DFT results

| Crystal | Symmetry | Case | Functional | Remark | Result |
|---|---|---|---|---|---|
| VZn3Ga3 | R-3m | neutral v_V, 28 atoms/cell | MS-B86bl | - | density of states within about 0.4 eV of the Fermi energy 0.367 states/eV per atom |
| MoPt6Ni5 (0 0 1) surface | Immm | 11.4 Å thick film | r²SCAN | doubtful | work function φ 5.10 eV |